DFT results

RPBE on r2SCAN+rVV10 geometries run on a shorted capacitor of polar (Pca21) Hf0.5Zr0.5O2 (001) between W(110) electrodes, 8 cation planes thick, ordered alloy, bcc W strained to fit the film, abrupt single-domain model, polarization counted from cubic fluorite, with W in place of all the outermost cations and 1 O added for each outermost cation at its top interface, polarized away from the top interface (remark: not checked against measurements; the film became distorted at an interface) finished: out-of-plane electric field in the film (negative if it opposes the polarization) = -2.3 MV/cm